{"formula": "h-BN", "sg": "P63/mmc", "case": "C on N's site next to C on N's site, at the measured lattice, charge +1, spin 1/2, about C2v symmetry, nucleus: B with 2 N at 1.42 to 1.43 Å and 1 C at 1.52 Å, 1.52 Å from the atom with the most spin, mean of 2 alike", "xc": "r2SCAN on HSE06 geometries", "remark": "in a test radical the isotropic part was over 25% off the all-electron value", "isotropic ¹¹B hyperfine coupling constant [MHz]": -9.37, "¹¹B anisotropic hyperfine constant b (A∥ = a + 2b) [MHz]": -0.89}